Relaxed structures from a DFT study of F on O's site in amorphous Ga-Zn oxide (Ga:Zn = 1:1)

They can include metastable forms and reference structures, such as a clean host or a free molecule. Learned potentials proposed many of the starting structures, and made any amorphous part.

A periodic cell (FGa36O89Zn36, charge +1), relaxed in r2SCAN:
162
Lattice="12.6413 0 0 0 12.6413 0 0 0 12.6413" pbc="T T T"
O 11.322 1.432 0.086
O 7.962 12.006 0.162
Ga 10.447 2.959 0.361
O 5.646 9.798 0.381
O 3.91 2.615 0.549
Zn 8.898 7.825 0.525
O 11.48 4.481 0.687
Ga 4.232 10.942 0.874
O 8.923 5.606 0.991
O 6.385 4.413 1.118
Ga 11.543 9.322 1.078
Zn 12.258 0.287 1.259
Zn 7.628 0.941 1.262
O 2.366 7.614 1.295
O 11.092 11.194 1.337
Zn 2.635 1.219 1.375
O 10.857 7.599 1.493
O 1.363 12.35 1.526
O 9.091 2.754 1.639
Zn 6.307 8.214 1.628
Zn 7.25 10.818 1.574
Ga 5.324 3.002 1.673
Ga 10.864 5.835 1.944
O 8.07 9.043 1.874
Ga 8.022 4.361 2.063
O 5.535 11.724 2.091
O 0.354 9.378 2.387
O 1.475 2.596 2.478
O 3.309 10.344 2.491
Ga 1.537 10.86 2.532
O 6.642 1.997 2.561
O 12.625 5.756 2.763
Zn 0.908 7.467 2.807
Zn 3.537 8.379 2.75
O 8.47 12.144 2.761
Ga 10.258 11.735 2.948
O 11.338 0.622 3.124
O 3.614 0.984 3.114
Ga 0.645 4.098 3.129
Zn 10.156 2.166 3.151
O 5.334 7.833 3.166
O 4.455 3.567 3.308
O 9.879 4.929 3.263
Zn 8.988 8.945 3.579
Ga 4.687 12.257 3.603
O 7.211 4.838 3.661
Ga 2.859 2.582 3.806
O 10.452 10.214 3.89
O 11.836 3.201 4.073
O 2.436 7.48 4.142
Ga 7.079 1.755 4.293
O 0.995 11.282 4.295
O 2.055 4.313 4.365
Zn 12.236 9.882 4.401
Zn 7.643 11.439 4.401
Ga 5.651 4.322 4.516
O 9.677 7.424 4.499
O 7.341 9.606 4.532
Zn 12.582 1.364 4.56
O 8.905 1.793 4.577
Zn 8.426 5.954 4.625
O 6.207 0.138 4.768
Ga 10.728 4.467 4.819
Ga 2.951 5.844 4.847
Ga 6.13 8.287 4.778
O 1.904 1.507 5.193
O 12.584 8.179 5.205
O 3.865 11.677 5.26
O 4.674 5.557 5.439
Ga 2.076 12.238 5.417
O 6.348 2.906 5.52
O 7.141 6.972 5.721
Ga 10.893 7.696 5.81
O 8.967 11.779 5.763
Ga 9.665 0.823 5.965
O 9.232 4.367 6.008
O 11.505 5.683 5.998
Zn 1.721 8.236 6.018
O 11.477 0.897 6.097
O 4.926 8.401 6.148
Zn 5.292 0.042 6.449
O 2.187 6.252 6.513
Zn 4.176 10.045 6.582
O 10.757 9.462 6.767
Zn 7.757 3.112 6.887
Zn 5.374 6.673 7.025
O 2.35 9.722 7.041
Ga 9.213 10.491 7.017
Zn 0.368 5.996 7.105
Zn 2.535 1.845 7.204
O 1.471 12.422 7.154
O 9.82 7.037 7.34
Ga 8.06 7.545 7.254
O 8.802 1.563 7.398
Ga 10.107 5.219 7.425
O 3.492 3.53 7.452
O 7.867 9.321 7.556
Zn 12.357 0.94 7.769
O 4.348 0.998 7.804
O 5.324 11.1 7.848
Ga 2.971 5.177 7.85
F 11.662 4.081 7.991
O 0.185 7.618 8.141
Ga 1.703 10.946 8.25
Ga 11.739 9.078 8.3
O 6.626 3.549 8.406
O 6.978 6.568 8.367
O 1.08 2.083 8.455
O 9.306 11.497 8.54
O 4.198 6.283 8.579
Zn 4.873 2.822 8.658
Zn 6.42 9.746 8.791
Ga 9.265 0.638 8.94
O 9.258 4.59 8.923
O 1.372 5.184 8.85
O 0.125 10.46 8.97
Ga 4.477 12.259 9.066
O 10.973 1.409 9.249
Ga 0.562 3.591 9.187
Ga 7.415 4.997 9.153
O 2.862 11.548 9.602
O 10.655 8.879 9.741
Zn 10.379 3.232 9.787
Zn 0.948 6.998 9.807
O 5.31 8.551 10.061
Zn 9.374 10.282 10.111
Ga 4.134 7.141 10.196
O 8.159 1.084 10.283
O 5.415 0.004 10.542
O 4.182 2.596 10.474
O 7.418 10.177 10.514
O 12.168 3.609 10.658
O 2.446 7.594 10.831
Zn 12.265 10.681 10.88
O 10.578 11.675 10.937
Zn 11.669 0.707 10.956
O 7.268 4.761 10.992
Zn 7.215 12.18 11.029
Zn 7.55 2.669 11.19
O 12.271 6.55 11.172
O 9.444 6.899 11.323
Ga 10.987 7.932 11.299
O 0.662 12.319 11.301
Ga 2.378 11.823 11.446
O 9.452 3.49 11.538
Ga 6.346 8.989 11.516
Zn 3.378 3.851 11.649
O 4.325 5.801 11.563
Ga 4.799 1.375 11.759
Ga 8.918 5.279 11.783
Ga 12.623 4.904 11.912
O 12.561 9.145 12.089
O 1.765 4.722 12.212
Zn 6.066 5.665 12.349
O 2.886 10.304 12.332
Zn 1.801 8.765 12.383
O 10.022 9.286 12.384
O 6.429 1.847 12.518
O 6.835 7.473 12.512
O 3.649 0.062 12.563
Zn 2.713 6.328 12.618
Zn 9.708 11.291 12.588

A periodic cell (FGa36O89Zn36, charge +1), relaxed in HSE06:
162
Lattice="12.6413 0 0 0 12.6413 0 0 0 12.6413" pbc="T T T"
O 11.335 1.449 0.096
O 7.962 11.998 0.169
Ga 10.444 2.965 0.362
O 5.644 9.796 0.384
Zn 8.91 7.824 0.526
O 3.922 2.609 0.557
O 11.475 4.486 0.675
Ga 4.226 10.934 0.875
O 8.923 5.602 0.987
O 6.384 4.406 1.112
Ga 11.549 9.322 1.073
Zn 12.246 0.292 1.285
Zn 7.601 0.927 1.263
O 2.368 7.604 1.277
Zn 2.637 1.209 1.378
O 11.088 11.19 1.352
O 10.875 7.593 1.482
O 1.355 12.346 1.528
O 9.101 2.771 1.647
Zn 6.32 8.217 1.628
Zn 7.245 10.812 1.58
Ga 5.321 3.009 1.683
Ga 10.872 5.834 1.937
O 8.079 9.038 1.873
Ga 8.019 4.365 2.053
O 5.519 11.711 2.1
O 0.352 9.376 2.387
O 1.478 2.603 2.477
O 3.292 10.322 2.467
Ga 1.536 10.858 2.53
O 6.634 1.995 2.563
Zn 3.535 8.366 2.744
O 12.632 5.744 2.75
Zn 0.923 7.452 2.765
O 8.466 12.134 2.769
Ga 10.252 11.734 2.953
O 11.325 0.623 3.133
O 3.616 0.99 3.119
Ga 0.647 4.095 3.134
Zn 10.145 2.169 3.166
O 5.335 7.83 3.158
O 4.457 3.566 3.313
O 9.891 4.949 3.265
O 7.212 4.844 3.647
Zn 8.984 8.959 3.591
Ga 4.699 12.278 3.609
Ga 2.855 2.582 3.8
O 10.45 10.227 3.905
O 11.835 3.213 4.079
O 2.428 7.465 4.131
Ga 7.077 1.762 4.292
O 1.009 11.276 4.292
O 2.06 4.312 4.358
Zn 12.239 9.875 4.386
Zn 7.646 11.448 4.422
Ga 5.656 4.33 4.507
O 9.671 7.436 4.511
O 7.316 9.616 4.505
Zn 12.569 1.375 4.578
O 8.898 1.779 4.585
Zn 8.428 5.953 4.626
O 6.205 0.15 4.773
Ga 10.738 4.489 4.816
Ga 2.948 5.841 4.845
Ga 6.125 8.288 4.767
O 1.904 1.504 5.188
O 12.573 8.196 5.239
O 3.867 11.683 5.252
O 4.67 5.555 5.428
Ga 2.078 12.238 5.413
O 6.363 2.923 5.509
O 7.14 6.983 5.71
Ga 10.882 7.707 5.819
O 8.962 11.776 5.788
Ga 9.658 0.818 5.974
O 9.239 4.373 5.996
O 11.501 5.691 6.004
Zn 1.725 8.237 6.007
O 11.465 0.897 6.105
O 4.928 8.405 6.135
Zn 5.285 0.027 6.456
O 2.185 6.247 6.506
Zn 4.175 10.041 6.588
O 10.742 9.456 6.792
Zn 7.756 3.104 6.896
Zn 5.367 6.679 7.015
O 2.352 9.722 7.04
Ga 9.21 10.489 7.038
Zn 0.367 6.014 7.106
O 1.472 12.416 7.146
Zn 2.535 1.851 7.204
Ga 8.052 7.546 7.246
O 9.806 7.033 7.335
O 8.802 1.556 7.405
Ga 10.1 5.222 7.415
O 3.489 3.537 7.465
O 7.861 9.319 7.555
Zn 12.35 0.937 7.776
O 4.347 0.997 7.806
Ga 2.966 5.183 7.847
O 5.319 11.1 7.854
F 11.658 4.086 7.985
O 0.181 7.617 8.156
Ga 1.705 10.946 8.243
O 6.976 6.557 8.348
Ga 11.743 9.076 8.307
O 1.07 2.093 8.439
O 6.627 3.551 8.414
O 4.186 6.294 8.571
O 9.3 11.495 8.554
Zn 4.87 2.822 8.664
O 1.373 5.181 8.843
Zn 6.425 9.752 8.802
Ga 9.266 0.634 8.947
O 9.255 4.587 8.908
O 0.131 10.457 8.96
Ga 7.42 4.998 9.148
Ga 4.473 12.263 9.066
Ga 0.557 3.596 9.174
O 10.967 1.404 9.26
O 2.862 11.551 9.594
Zn 10.381 3.237 9.787
Zn 0.95 6.987 9.813
O 10.672 8.881 9.754
O 5.316 8.541 10.069
Zn 9.38 10.274 10.12
Ga 4.139 7.138 10.192
O 8.154 1.081 10.277
O 5.407 0 10.543
O 4.183 2.589 10.483
O 7.418 10.174 10.524
O 12.172 3.62 10.644
O 2.456 7.587 10.83
Zn 12.264 10.681 10.87
O 10.576 11.674 10.948
Zn 11.671 0.702 10.973
O 7.283 4.769 10.985
Zn 7.21 12.185 11.037
Zn 7.555 2.667 11.189
O 12.283 6.551 11.187
O 9.464 6.891 11.331
Ga 10.999 7.93 11.307
O 0.672 12.314 11.281
Ga 2.383 11.824 11.437
O 9.454 3.493 11.539
Ga 6.345 8.989 11.522
O 4.333 5.797 11.553
Zn 3.385 3.842 11.664
Ga 4.798 1.37 11.761
Ga 8.924 5.279 11.784
Ga 12.624 4.9 11.909
O 12.568 9.15 12.091
O 1.762 4.713 12.205
Zn 6.074 5.665 12.34
O 2.896 10.309 12.316
Zn 1.812 8.772 12.374
O 10.034 9.282 12.387
O 6.431 1.835 12.507
O 6.838 7.475 12.509
O 3.645 0.061 12.559
Zn 2.712 6.322 12.591
Zn 9.712 11.287 12.599

A periodic cell (FGa36O89Zn36, charge -1), relaxed in r2SCAN:
162
Lattice="12.6413 0 0 0 12.6413 0 0 0 12.6413" pbc="T T T"
O 11.382 1.468 0.042
O 7.996 11.962 0.134
Zn 3.114 6.265 0.3
O 5.664 9.817 0.325
O 3.916 2.663 0.449
Ga 10.483 2.97 0.386
Zn 8.865 7.875 0.461
O 11.543 4.497 0.719
Ga 4.211 10.92 0.835
O 6.364 4.403 1.046
O 1.541 5.44 0.996
O 8.912 5.57 0.951
O 3.214 7.963 0.973
Ga 11.631 9.313 1.075
Zn 12.227 0.343 1.309
Zn 7.593 0.872 1.261
Zn 2.61 1.22 1.327
O 11.126 11.173 1.335
O 10.905 7.593 1.46
Zn 7.235 10.765 1.53
O 9.106 2.768 1.632
Ga 5.304 2.989 1.612
Zn 6.204 8.181 1.591
O 1.309 12.354 1.62
Ga 10.701 5.844 1.845
O 8.026 8.972 1.859
Ga 7.973 4.318 2.024
O 5.533 11.734 2.009
O 1.537 2.672 2.266
O 0.463 9.299 2.307
O 6.644 2.015 2.51
Ga 1.093 4.445 2.51
O 3.316 10.511 2.584
Ga 1.466 10.852 2.614
O 8.436 12.052 2.72
Zn 3.497 8.448 2.801
Ga 10.24 11.717 2.93
O 11.247 0.619 3.126
O 3.62 0.986 3.064
O 12.429 5.754 3.07
O 4.42 3.564 3.22
O 5.326 7.917 3.212
Zn 10.115 2.305 3.265
O 9.859 4.964 3.264
Zn 0.533 7.615 3.373
Ga 4.545 12.123 3.505
O 7.157 4.844 3.594
Zn 8.977 8.921 3.563
Ga 2.783 2.577 3.722
O 10.479 10.179 3.849
O 11.753 3.117 3.986
O 2.384 7.448 4.035
O 2.066 4.407 4.125
Ga 6.962 1.697 4.259
Ga 11.36 4.813 4.347
Ga 5.604 4.31 4.445
O 0.932 11.256 4.401
Zn 7.619 11.436 4.397
O 8.784 1.709 4.542
O 9.671 7.413 4.493
Zn 12.502 1.443 4.559
O 7.384 9.596 4.571
O 6.13 0.061 4.707
Zn 8.482 5.806 4.66
Ga 2.921 5.882 4.816
Ga 6.161 8.281 4.807
Zn 12.064 10.125 4.87
O 1.786 1.531 5.018
O 12.556 8.245 5.201
O 3.804 11.649 5.237
O 4.631 5.53 5.416
Ga 2.056 12.351 5.379
O 6.207 2.856 5.458
O 7.137 6.932 5.69
O 9.008 11.737 5.724
Ga 10.861 7.657 5.826
Ga 9.61 0.827 5.938
O 11.495 5.748 5.906
O 11.426 0.909 6.138
O 8.875 4.458 6.058
O 4.97 8.396 6.207
Zn 5.215 0.004 6.393
Zn 1.497 8.108 6.45
O 2.077 6.149 6.477
Zn 4.079 9.997 6.54
O 10.818 9.52 6.745
Zn 7.669 3.12 6.786
Zn 5.366 6.603 7.008
Ga 9.192 10.492 7.027
O 2.281 9.716 7.104
Zn 0.25 5.676 7.18
Ga 8.079 7.462 7.211
O 1.686 12.531 7.164
O 8.664 1.514 7.34
Ga 10.037 5.075 7.278
O 9.85 6.981 7.331
O 3.426 3.41 7.469
F 11.484 3.81 7.456
Zn 2.481 1.709 7.649
O 7.923 9.248 7.555
Zn 12.082 1.548 7.777
Ga 2.862 5.054 7.84
O 5.294 11.007 7.831
O 4.441 0.94 7.851
O 0.186 7.58 8.025
Ga 1.694 11.04 8.248
Ga 11.767 9.066 8.312
O 6.647 3.539 8.385
O 6.974 6.535 8.353
O 4.127 6.176 8.524
Zn 4.93 2.793 8.595
O 9.232 11.499 8.55
O 0.959 2.136 8.732
Zn 6.406 9.64 8.725
O 1.22 5.09 8.771
Ga 9.161 0.679 8.909
O 9.353 4.638 8.953
O 0.148 10.447 8.969
Ga 7.505 4.958 9.095
Ga 4.539 12.182 9.08
O 10.801 1.474 9.302
O 2.856 11.608 9.602
Zn 0.914 6.861 9.74
O 10.692 8.827 9.742
Ga 0.436 3.592 9.755
Zn 10.705 3.482 9.866
O 5.272 8.451 10.019
Ga 4.061 7.059 10.133
Zn 9.389 10.249 10.094
O 8.025 1.028 10.249
O 4.25 2.487 10.39
O 7.413 10.078 10.469
O 5.385 12.47 10.632
O 2.399 7.571 10.69
Zn 11.629 0.691 10.894
Zn 12.309 10.66 10.9
O 10.602 11.625 10.918
O 7.318 4.739 10.95
Zn 7.22 12.076 11.015
Zn 7.606 2.638 11.187
O 12.318 6.474 11.208
O 1.437 3.981 11.309
Ga 11.066 7.913 11.332
O 0.632 12.331 11.303
O 9.485 6.915 11.365
Ga 2.36 11.886 11.426
O 9.522 3.486 11.528
Zn 3.344 3.762 11.504
O 4.262 5.661 11.499
Ga 6.287 8.94 11.471
Ga 4.828 1.336 11.728
Ga 8.965 5.264 11.725
O -0.001 9.091 12.069
Zn 6.067 5.614 12.241
Ga 0.322 5.105 12.266
Zn 1.948 8.693 12.296
O 2.851 10.372 12.309
O 10.081 9.28 12.377
O 6.444 1.819 12.505
O 6.773 7.433 12.482
O 3.6 0.12 12.562
Zn 9.752 11.271 12.586

A periodic cell (FGa36O89Zn36, charge -1), relaxed in HSE06:
162
Lattice="12.6413 0 0 0 12.6413 0 0 0 12.6413" pbc="T T T"
Zn 9.72 11.097 0.007
O 11.386 1.497 0.075
O 7.957 11.803 0.125
Zn 3.124 6.293 0.292
O 5.641 9.806 0.329
O 3.971 2.712 0.444
Ga 10.517 3.009 0.415
Zn 8.7 7.775 0.376
O 11.557 4.55 0.68
Ga 4.244 10.986 0.78
O 9.011 5.725 0.929
O 3.243 8.002 0.922
O 6.492 4.416 1.032
O 1.586 5.425 0.996
Ga 11.752 9.317 1.146
Zn 12.201 0.342 1.345
Zn 7.267 0.59 1.302
Zn 2.654 1.297 1.303
O 11.13 11.164 1.34
O 1.341 12.435 1.483
Ga 5.4 3.016 1.578
Zn 6.114 8.129 1.583
Zn 7.237 10.622 1.558
O 9.197 2.933 1.694
O 11.524 7.558 1.841
Ga 10.821 5.876 1.878
O 7.976 8.835 1.865
O 5.596 11.828 1.941
Ga 8.095 4.452 2.061
O 1.553 2.665 2.299
O 0.527 9.506 2.43
O 6.663 1.978 2.498
Ga 1.198 4.439 2.523
O 3.411 10.593 2.544
Ga 1.587 11.023 2.559
O 8.409 11.951 2.712
Zn 3.43 8.452 2.767
Ga 10.218 11.693 2.925
O 11.234 0.578 3.141
O 3.589 0.953 3.08
O 12.457 5.517 3.139
O 4.477 3.54 3.184
O 5.247 7.889 3.211
Zn 10.059 2.216 3.274
O 9.852 5.09 3.26
Zn 0.409 7.513 3.265
Ga 4.575 12.124 3.477
O 7.158 4.918 3.581
Zn 8.922 8.937 3.585
Ga 2.824 2.569 3.739
O 10.46 10.162 3.845
O 2.292 7.378 3.894
O 2.164 4.383 4.13
O 11.555 3.014 4.212
Ga 6.941 1.708 4.252
O 0.992 11.403 4.314
Ga 5.608 4.346 4.412
Ga 11.29 4.744 4.397
Zn 12.257 10.024 4.421
Zn 7.608 11.451 4.433
O 7.258 9.618 4.467
Zn 12.49 1.411 4.641
O 8.747 1.621 4.559
O 9.585 7.48 4.586
O 6.107 0.071 4.691
Zn 8.459 5.852 4.705
Ga 2.913 5.917 4.794
Ga 6.1 8.274 4.795
O 1.813 1.57 5.066
O 12.532 8.241 5.16
O 3.817 11.638 5.222
O 6.225 2.9 5.426
O 4.624 5.557 5.38
Ga 2.099 12.385 5.385
O 7.089 6.963 5.722
O 8.981 11.714 5.753
O 11.458 5.778 5.898
Ga 10.839 7.707 5.852
Ga 9.607 0.795 5.963
O 8.887 4.466 6.048
O 11.413 0.83 6.204
O 4.911 8.393 6.186
O 2.061 6.182 6.45
Zn 5.202 12.617 6.389
Zn 1.417 8.133 6.458
Zn 4.043 9.997 6.54
Zn 7.675 3.129 6.772
O 10.751 9.45 6.834
Zn 5.36 6.607 6.997
Ga 9.196 10.474 7.042
O 2.248 9.722 7.104
Zn 0.231 5.679 7.154
Ga 8.064 7.469 7.231
O 1.696 12.532 7.159
O 8.662 1.518 7.346
Ga 10.024 5.092 7.287
O 3.423 3.442 7.442
O 9.821 6.972 7.363
F 11.495 3.875 7.486
O 7.887 9.259 7.544
Zn 2.463 1.75 7.578
O 4.431 0.952 7.829
Zn 12.085 1.472 7.835
Ga 2.846 5.08 7.803
O 5.259 11.015 7.828
O 0.151 7.583 8.036
Ga 1.675 11.051 8.246
O 6.633 3.564 8.35
Ga 11.743 9.065 8.348
O 6.968 6.534 8.371
O 4.113 6.179 8.507
O 9.22 11.517 8.545
Zn 4.921 2.807 8.557
O 0.967 2.154 8.706
O 1.22 5.1 8.748
Zn 6.372 9.645 8.71
Ga 9.138 0.693 8.913
O 9.338 4.61 8.95
O 0.137 10.449 8.965
Ga 7.502 4.951 9.095
Ga 4.508 12.205 9.063
O 10.788 1.437 9.341
O 2.839 11.624 9.599
Ga 0.447 3.596 9.738
Zn 0.907 6.848 9.73
O 10.725 8.887 9.837
Zn 10.703 3.466 9.859
O 5.234 8.467 10.009
Zn 9.353 10.268 10.043
Ga 4.055 7.053 10.112
O 8.037 1.022 10.28
O 4.268 2.517 10.37
O 7.396 10.053 10.457
O 5.391 12.489 10.594
O 2.401 7.563 10.668
Zn 12.298 10.645 10.893
Zn 11.546 0.645 10.967
O 7.353 4.727 10.951
O 10.549 11.541 10.999
Zn 7.214 12.066 11.012
O 12.342 6.501 11.24
O 0.603 12.333 11.239
Zn 7.665 2.611 11.277
O 1.455 4.007 11.288
O 9.489 6.909 11.272
Ga 11.079 7.902 11.372
Ga 2.329 11.93 11.421
Zn 3.359 3.777 11.49
O 4.273 5.675 11.491
Ga 6.239 8.954 11.455
O 9.538 3.49 11.557
Ga 4.835 1.357 11.682
Ga 9.009 5.264 11.696
O 0.041 9.126 12.109
Zn 6.08 5.573 12.204
Zn 1.994 8.736 12.23
Ga 0.358 5.115 12.269
O 2.865 10.429 12.293
O 6.715 7.431 12.445
O 3.611 0.162 12.518
O 6.432 1.777 12.517
O 10.166 9.051 12.639

A periodic cell (Ga36O90Zn36), relaxed in r2SCAN:
162
Lattice="12.6413 0 0 0 12.6413 0 0 0 12.6413" pbc="T T T"
O 11.401 1.44 0.069
O 7.916 12.098 0.136
Zn 3.087 6.323 0.162
Zn 2.256 3.276 0.277
O 5.724 9.699 0.341
O 4.095 3.049 0.358
Ga 10.559 2.984 0.357
Zn 8.893 7.935 0.394
O 11.697 4.411 0.939
O 1.606 5.209 0.869
O 9.015 5.54 0.904
O 3.161 8.03 0.927
Zn 7.602 1.169 0.97
Ga 11.583 9.322 1.019
O 6.448 4.529 1.113
Ga 4.186 10.407 1.064
Zn 12.22 0.226 1.255
O 10.855 7.572 1.287
O 11.069 11.171 1.318
Zn 2.603 0.749 1.416
O 9.089 2.742 1.508
Ga 5.356 3.148 1.648
Zn 6.36 8.129 1.554
Zn 7.275 10.861 1.568
O 1.226 12.147 1.751
Ga 10.695 5.869 1.865
O 8.1 9.036 1.855
O 1.621 2.609 2.044
Ga 8.06 4.383 2.049
O 5.423 11.517 2.056
O 0.362 9.175 2.278
O 6.614 1.986 2.438
Ga 0.737 4.261 2.519
O 3.217 10.205 2.683
Ga 1.416 10.623 2.7
O 8.48 12.043 2.747
Zn 3.535 8.187 2.831
O 3.685 0.981 2.982
Ga 10.266 11.687 2.964
Zn 10.149 2.245 3.129
O 12.341 5.82 3.068
O 5.428 7.872 3.149
O 11.28 0.609 3.152
O 9.815 4.853 3.231
O 4.441 3.569 3.269
Zn 0.522 7.589 3.404
Ga 2.806 2.572 3.61
Zn 9.05 8.892 3.551
Ga 4.706 12.217 3.551
O 11.959 3.215 3.652
O 7.179 4.764 3.655
O 10.537 10.142 3.86
O 1.952 4.272 4.018
O 2.356 7.276 4.006
Ga 7.046 1.783 4.205
Ga 11.309 4.79 4.338
O 9.729 7.309 4.414
Zn 7.737 11.471 4.439
Zn 12.521 1.498 4.505
O 8.86 1.8 4.508
Ga 5.604 4.319 4.523
O 0.919 11.12 4.458
O 7.506 9.624 4.606
O 6.224 0.124 4.693
Zn 8.472 5.755 4.731
Ga 6.236 8.344 4.73
Ga 2.792 5.705 4.806
O 1.823 1.479 4.913
Zn 12.025 10.069 5.026
O 12.577 8.171 5.243
O 3.864 11.687 5.181
Ga 2.072 12.274 5.291
O 4.546 5.521 5.425
O 6.265 2.854 5.505
O 7.155 6.972 5.673
O 9.175 11.832 5.722
Ga 10.905 7.516 5.783
O 11.52 5.616 5.918
Ga 9.678 0.963 5.955
O 11.461 1.347 6.135
O 8.876 4.433 6.145
O 5.004 8.494 6.075
Zn 5.285 0.017 6.383
O 1.928 6.005 6.474
Zn 1.475 7.987 6.528
Zn 4.066 10.033 6.5
O 10.86 9.497 6.721
Zn 7.665 3.116 6.919
Zn 5.359 6.748 6.902
Ga 9.272 10.522 6.999
O 2.302 9.623 7.092
O 1.753 12.456 7.071
Ga 8.099 7.509 7.207
Zn 2.482 1.683 7.334
O 3.417 3.467 7.273
Ga 10.083 5.069 7.342
O 9.862 6.986 7.295
O 8.746 1.559 7.412
Zn 0.231 5.421 7.468
O 7.97 9.302 7.556
O 4.414 1.002 7.759
Zn 12.111 2.077 7.786
Ga 2.997 5.143 7.765
O 5.285 11.096 7.805
O 11.572 4.092 8.049
O 0.179 7.433 8.085
Ga 1.694 10.987 8.188
O 6.928 6.599 8.309
Ga 11.781 8.968 8.288
O 4.152 6.379 8.409
Zn 4.812 2.842 8.481
O 9.321 11.508 8.523
O 1.156 2.116 8.68
O 6.62 3.439 8.658
Zn 6.445 9.764 8.704
O 0.154 10.381 8.9
Ga 9.293 0.648 8.956
O 9.183 4.729 8.957
Ga 4.464 12.269 9.032
O 1.652 5.013 9.07
Ga 7.395 5.069 9.124
O 10.91 1.559 9.337
Zn 10.516 3.46 9.621
O 2.827 11.592 9.559
O 10.714 8.877 9.737
Zn 1.021 6.823 9.79
Ga 1.914 3.284 9.852
O 5.331 8.597 9.954
Ga 4.105 7.216 10.072
Zn 9.361 10.278 10.102
O 3.704 2.746 10.152
O 8.12 1.051 10.254
O 7.39 10.236 10.483
O 5.24 0.187 10.556
O 2.428 7.767 10.618
Zn 7.263 2.685 10.679
Zn 12.197 10.627 10.793
Zn 11.691 0.702 10.909
O 10.533 11.712 10.89
O 7.375 4.731 10.98
Zn 7.037 12.253 11.045
O 12.301 6.395 11.146
O 9.489 6.972 11.281
Ga 11.077 7.917 11.306
O 0.556 12.207 11.339
O 10.052 3.782 11.443
O 4.384 5.984 11.445
Ga 6.367 8.947 11.43
Ga 2.337 11.985 11.352
O 1 3.537 11.451
Ga 4.553 1.769 11.589
Ga 9.036 5.304 11.661
O 12.621 9.078 12.024
O 3.059 0.798 12.211
O 6.327 1.989 12.231
Ga 0.215 5.05 12.218
Zn 6.068 5.621 12.231
Zn 1.959 8.851 12.223
O 10.063 9.365 12.305
O 6.926 7.441 12.412
O 2.933 10.572 12.365
Zn 9.681 11.362 12.565
